Computed values

compound & space group & system & theory & remark & result \\
\hline
Na2Mg2CS & P4mm & - & PW91 & - & hole effective mass (harmonic mean over directions) 0.960 m_0 \\
Mg2PI & P3m1 & - & LDA & - & hole effective mass (harmonic mean over directions) 0.438 m_0; Hill shear modulus 8.76 GPa; isotropic Young's modulus in the Voigt–Reuss–Hill (VRH) scheme 23.91 GPa; C11 65.23 GPa; C12 36.62 GPa \\
TiBr2 & - & 2D slab, +2.4% uniaxial strain along a shortest lattice vector, other dimensions held & r2SCAN & doubtful: the gap is so narrow that the bands may be inverted & hole effective mass (harmonic mean over directions) 2.429 m_0 \\
H4AsF & P63mc & - & PBEsol & doubtful & hole effective mass (harmonic mean over directions) 4.113 m_0 \\
K2SnGeBr6 & Pm & - & PBEsol & doubtful & hole effective mass (harmonic mean over directions) 0.506 m_0 \\
InAlGa2Se6 & Cm & - & PBEsol & - & hole effective mass (harmonic mean over directions) 0.832 m_0 \\
ScTaO4 & P21 & +1.5% biaxial strain in the (100) plane & PBEsol & doubtful & hole effective mass (harmonic mean over directions) 1.465 m_0 \\
calcite-type ZnCO3 & - & -0.8% biaxial strain in the (0001) plane & r2SCAN & - & hole effective mass (harmonic mean over directions) 1.680 m_0; strain energy per atom 1.134 meV atom⁻¹; average in-plane stress (tensile positive) -2.458 GPa \\